TiCuCoAl (F-43m)
functional: r²SCAN
remark: doubtful: a missing or small moment may come from starting with too little spin, or none
density of states within about 0.2 eV of the Fermi energy: 0.855 states/eV per atom
average band velocity magnitude at EF: 2.575 10⁵ m/s